First-principles data

Formula; Symmetry; System; Theory; Remark; Result
C2 Hf3 Zr2; No. 156; -; r2SCAN; -; "charge-current spin polarization P_j (majority spin positive) 0.00 %; ħω_p (minimum over directions) 0.96 eV; maximum plasma frequency over all directions 3.30 eV; resistivity–MFP product 22.9 10⁻¹⁶ Ω m²; (ρλ)_min (best transport axis) 16.1 10⁻¹⁶ Ω m²; ρ_0λ along the worst transport axis 156.8 10⁻¹⁶ Ω m²"
Cu1 Ga1 Ge1 Te4; No. 82; temperature: 300; r2SCAN; -; lattice thermal conductivity along the c axis at 300 K (BTE, r2SCAN) 5.67 W/(m·K)
stannite Cu2HgSiTe4; -; -; strained cells' stresses (r²SCAN+rVV10); -; longitudinal modulus used as AMSET input 89 GPa
B2 O8 Pa2 Sr1; No. 166; -; r²SCAN+rVV10; -; mean atomic volume 11 Å³ per atom
zinc-blende BAs; -; -; G₀W₀@r²SCAN (with r²SCAN's spin-orbit coupling added); -; "computed min. direct gap (G0W0, incl. SOC) 4.10 eV; computed G0W0+SOC direct–fundamental gap difference 2.10 eV"
Ge1 O25 Ta8 Te1; No. 82; -; a calculation of effective masses (r²SCAN on HSE06's structure, without spin-orbit coupling); -; "magnitude of the exchange splitting of the conduction band edge 0.00 eV; vertical energy gap from the conduction band edge to the next band up 0.93 eV; minimum energy spacing between the highest and second-highest valence bands near the band edge 0.00 eV; hole effective mass in the lightest direction 3.02 m_0; largest principal effective mass of holes 6.03 m_0; absolute VBM offset between spin channels 0.00 eV"
BeGa2GeN4; Pc; -; r2SCAN; -; "shear modulus μ 132 GPa; modulus of elasticity 326 GPa"
ordered Ga0.25Al0.75N; No. 8; -; r2SCAN; -; formation energy per atom -1.4 eV atom⁻¹
Ag2 Si1 Te4 Zn1 (105); No. 121; -; r2SCAN; perhaps lowered by a distortion; E_surf 0.3 J/m2
In1 La1 Sb2 (110); No. 11; -; r²SCAN+rVV10; -; vacuum work function 3.8 eV
Fe3 N1; No. 141; -; r2SCAN; -; formation energy per atom 0.3 eV atom⁻¹
Br2 P1 Re4 S8; No. 2; -; vdW-DF-cx; -; mean atomic volume 22 Å³ per atom
CsHgScSe3; Cmcm; -; HSEsol; -; "optical permittivity ε_opt 6.02; lowest optical phonon frequency at Γ 33 cm⁻¹; highest Γ-point phonon frequency including LO–TO splitting 269 cm⁻¹"
Bi4 Cd1; No. 14; -; r²SCAN, intrinsic part, bands filled at 300 K; -; "spin Hall conductivity σ_SH from the r2SCAN meta-GGA 213 ħ/e S/cm; collinear spin Hall conductivity from r2SCAN with spins parallel to the spin current 144 ħ/e S/cm"
Ge1 Hg1 K2 Te6 Zn2; No. 15; -; r²SCAN+rVV10; -; "ρ_calc 5.14 g/cm3; formation energy with respect to competing phases 29 meV per atom; cohesive energy of the solid 2.66 eV atom⁻¹"
ZrSe3; P21/m; -; r²SCAN+rVV10; -; "ρ_calc 5.66 g/cm3; formation energy with respect to competing phases -62 meV per atom; cohesive energy of the solid 4.76 eV atom⁻¹"
S2 Te1 Y2; No. 71; carriers: holes; a thermal average over PBEsol's bands (fitted to HSE06's, with spin-orbit coupling); not converged; m*_h,cond (HSE06 bands) 0.535 m_0
Fe5CoB2; Pmn21; (210) surface; r2SCAN; -; E_surf 2.8 J/m2
Al1 Cr1 Mo1 O6; No. 102; temperature: 300; r²SCAN+U; -; "four-phonon contribution to the total scattering rate of heat-carrying phonons at 300 K (BTE, r2SCAN+U) 3.1 %; MFP above which phonons contribute half of κ_L at 300 K from the Boltzmann transport equation with r²SCAN+U 57.3 nm; increase in κ_L for isotopically pure versus natural material at 300 K in r2SCAN+U 2.6 %"
Ni1 O3 Pt1; No. 33; -; r²SCAN+U; -; "ρ_calc 9.93 g/cm3; formation energy with respect to competing phases 31 meV per atom"
C15 Cl8 Mo4 N3 O4; No. 38; -; r²SCAN+rVV10; -; net magnetization 0.0 μB/atom
Ge1 O8 Zr3; No. 121; -; G0W0 with spin-orbit coupling; -; computed band gap 6.2 eV
ordered PbZr0.75Ti0.25O3 (11-26); No. 160; -; r2SCAN; perhaps lowered by a distortion; E_surf 1.0 J/m2
SrCa3Al3Si5; P3m1; -; linear response in r²SCAN; -; λ 0.59
Co1 Fe2 Rh1 (100); No. 51; -; r2SCAN; -; E_surf 2.3 J/m2
BeB2CN4; Cm; -; rev-vdW-DF2; -; "ρ_calc 2.28 g/cm3; formation energy with respect to competing phases 84 meV per atom"
C4 Na1; No. 71; -; r²SCAN+rVV10, Reuss's bound at 300 K; -; r2SCAN Reuss-averaged bulk modulus at 300 K 14.1 GPa
NiVO3; P-1; -; r²SCANh; -; mean atomic volume 10 Å³ per atom
La3 Ni2 O12 Ti2 Y1; No. 2; -; r2SCAN; -; "shear modulus μ 80 GPa; modulus of elasticity 208 GPa"
Ag7 Al1 Ba1; No. 44; -; r2SCAN; -; formation energy per atom -0.1 eV atom⁻¹
Te1 Tl1 (210); No. 225; -; r²SCAN+rVV10; -; E_surf 0.4 J/m2
Sb1 Se3 Sn1; No. 160; -; r²SCAN+rVV10; -; incompressibility 39 GPa